DFT results

Task: estimate the DFT-PBEsol result for NaCl [Fm-3m, no. 225] (under uniaxial tension along [100], all other stress components relaxed) (remark: not checked against measurements; in r2SCAN an instability sets in before the peak).
Answer: nominal tensile strain at the stress maximum 15 %

Q: What does RPBE give for CuBe [Pm-3m, no. 221] (under uniaxial tension along [110], all other stress components relaxed) (remark: not checked against measurements; in r2SCAN an instability sets in before the peak)?
A: The nominal tensile strain at the stress maximum is 20 %.

Q: What does RPBE give for CdS [P63mc] (wurtzite structure, in tension along [2-1-10], other stresses relaxed) (remark: not checked against measurements)?
A: The nominal tensile strain at the stress maximum is 25 %.

Task: estimate the DFT-r2SCAN result for an ordered substitutional alloy with B occupying 1/8 of the Ga sites in GaAs [F-43m, no. 216] (cell formula Ga7BAs8, SG F-43m, charge 0, tensile axis [111], other σij = 0) (remark: not checked against measurements; the structure may change to another form before the highest stress; the functionals may not fail in the same way; earlier instabilities weren't tested).
Answer: nominal tensile strain at the stress maximum 17.5 % and change in ideal tensile strength relative to the pure host -14.4 %

Task: estimate the DFT-r2SCAN result for AlSb [F-43m, no. 216] (under uniaxial tension along [100], all other stress components relaxed) (remark: not checked against measurements).
Answer: nominal tensile strain at the stress maximum 32.5 %

Q: What does DFT-r2SCAN give for Ni2Al3 [P-3m1, no. 164] (D5₁₃, tension along [2-1-10] with the transverse and shear stresses relaxed to zero) (remark: not checked against measurements; in r2SCAN an instability sets in before the peak)?
A: The nominal tensile strain at the stress maximum is 22.5 %.

Task: estimate the DFT-PBEsol result for Al3Sc [Pm-3m, no. 221] (ordered fcc (L1_2), tensile axis ∥ [221], σij = 0 except for the axial component) (remark: not checked against measurements).
Answer: nominal tensile strain at the stress maximum 17.5 %

Task: estimate the DFT-PBEsol result for Pd [Fm-3m, no. 225] (under uniaxial tension along [111], all other stress components relaxed) (remark: not checked against measurements; in r2SCAN an instability sets in before the peak).
Answer: nominal tensile strain at the stress maximum 27.5 %